First-principles data

[r2SCAN+rVV10] M-phase (P21/c) ZrO2 (-111) film with 6 layers of metal ions and vacuum on both sides, 2 H2O adsorbed on each face and 2 Gd for Zr with 1 V_O, all per 44 Å² cell, dopants in the subsurface (second) cation layer (remark: not checked against measurements): E_sol (from bixbyite Gd2O3, releasing m-ZrO2) = 0.425 eV per Gd
[PBEsol on r2SCAN+rVV10 geometries] M-phase (P21/c) HfO2 (-111) film with 6 layers of metal ions and vacuum on both sides, 2 H2O adsorbed on each face and 2 Gd for Hf with 1 V_O, all per 44 Å² cell, dopants in the subsurface (second) cation layer (remark: not checked against measurements): E_sol (from bixbyite Gd2O3, releasing m-HfO2) = 0.472 eV per Gd